DFT results

NiPt2Fe (space group P4/mmm) was studied in DFT (r2SCAN), where its mass density equals 15.49 g/cc, its nearest-neighbor distance averaged over all atoms equals 2.651 Å, its average distance between Ni and its 12 nearest neighbours equals 2.676 Å and its average distance between Pt and its 12 nearest neighbours equals 2.676 Å. Experimentally, it has a density of 15.39 g/cm³ (ferronickelplatinum).

Within DFT (r2SCAN), CaCdF4 (space group I4_1/amd) is found to have a mass density of 4.778 g/cc, a nearest-neighbor distance averaged over all atoms of 2.343 Å, an a of 5.416 Å, a length of lattice vector c of 10.83 Å and a mean bond length between the Cd site and its 4 nearest neighbours of 2.342 Å.

Within DFT (r2SCAN), Co4SnGe7 (space group P-43m) is found to have a mass density of 7.827 g/cc, a nearest-neighbor distance averaged over all atoms of 2.431 Å, an a of 5.678 Å, an average distance between Sn and its 4 nearest neighbours of 2.543 Å and an average distance between Ge and its 4 nearest neighbours of 2.448 Å.

Within DFT (PBEsol), Li12SbAs3 (space group Pm-3m) is found to have a mass density of 3.011 g/cc, a nearest-neighbor distance averaged over all atoms of 2.647 Å, an a of 6.189 Å, an average distance between Sb and its 8 nearest neighbours of 2.746 Å and an average distance between As and its 8 nearest neighbours of 2.659 Å.